First-principles data

| formula | space group | system | functional | result |
|---|---|---|---|---|
| Pt5Au intermetallic | No. 65 | - | GGA-PBEsol | volume per atom 15.3 Å³/atom |
| Zr3S2Se2Te2 | No. 156 | - | rev-vdW-DF2 | enthalpy of formation -1.32 eV atom⁻¹ |
| Rh2YB2C | No. 139 | - | r²SCAN | volume per atom 12.2 Å³/atom |
| Cd6S5Te | No. 146 | +1% uniaxial strain along [1-100] | EV93 | harmonic mean of the directional hole effective masses 0.516 m0 |